- PbSe, sheet, +0.5% uniaxial strain in its plane, at right angles to a shortest lattice vector: DFT (LDA) (remark: doubtful) hole effective mass (harmonic mean over directions) 0.114 m0
- InGa₃Al₂N₆ (Cm, monoclinic), +1% uniaxial strain along [010]: DFT-PBE hole effective mass (harmonic mean over directions) 0.480 m0, elastic strain energy 0.950 meV/atom, stress along the uniaxial loading direction (positive for tension) 2.532 GPa
- OsSbS (P2₁/c, monoclinic), +4.5% uniaxial strain along [100]: DFT (LDA) (remark: doubtful) hole effective mass (harmonic mean over directions) 0.588 m0
- Sc3InAl2N6 (Cm), +1.5% biaxial strain in the (001) plane, other dimensions held: r2SCAN+D3(BJ) (remark: doubtful) hole effective mass (harmonic mean over directions) 0.659 m0
- InGaAl₂N₄ (Pm, monoclinic), +1% biaxial strain in the (001) plane: DFT-PBE hole effective mass (harmonic mean over directions) 0.539 m0, elastic strain energy 2.365 meV/atom, mean in-plane stress σ_∥ (positive = tensile) 3.197 GPa
- ordered InSe₀.₅S₀.₅ (R3m, rhombohedral): PBE+D3(BJ) hole effective mass (harmonic mean over directions) 0.211 m0, Hill-averaged shear modulus G_H 15.96 GPa, Young's modulus (Voigt–Reuss–Hill average) 40.30 GPa, second-order elastic constant C11 69.56 GPa, second-order elastic constant C12 22.40 GPa
- InAlO3 (R-3): mBJ hole effective mass (harmonic mean over directions) 2.518 m0
- AlInGa2S6 (R3): DFT-PBEsol hole effective mass (harmonic mean over directions) 0.607 m0
- ScGaAlN₃ (P3m1, trigonal): DFT-PBEsol hole effective mass (harmonic mean over directions) 0.677 m0, Hill-averaged shear modulus G_H 142.6 GPa, Young's modulus (Voigt–Reuss–Hill average) 354.9 GPa, second-order elastic constant C11 469.3 GPa, second-order elastic constant C12 131.7 GPa
- ordered Ge₀.₅Si₀.₅O₂ (C2, monoclinic), -0.5% uniaxial strain along [001]: PBE+D3(BJ) (remark: doubtful) hole effective mass (harmonic mean over directions) 8.491 m0
- MgLa2O4 (I4/mmm): DFT-PBE hole effective mass (harmonic mean over directions) 1.880 m0
- TaNbO₅ (Pmc2₁, orthorhombic), -4.5% uniaxial strain along [100]: DFT-r2SCAN hole effective mass (harmonic mean over directions) 1.584 m0